{"compound": "Ba2ScRhO6", "space_group": "Fm-3m", "method": "r2SCAN", "rigidity modulus [GPa]": 93.0, "modulus of elasticity in tension [GPa]": 233, "Poisson's ratio": 0.25, "volumetric mass density [g/cm³]": 6.42, "bulk modulus B [GPa]": 158, "A^U": 0.01}